{"formula": "BaGa4O7(10-11) surface", "sg": "P63/m, No. 176", "case": "outermost layer O, subsurface O and Ga, from the bulk band edges", "xc": "r²SCAN", "VBM depth below vacuum [eV]": 6.83}
{"formula": "Sr2Co(BO3)2(2 0 -1) surface", "sg": "C2/m, No. 12", "case": "outermost layer O, subsurface B, from the bulk band edges", "xc": "r²SCAN+U", "VBM depth below vacuum [eV]": 6.54}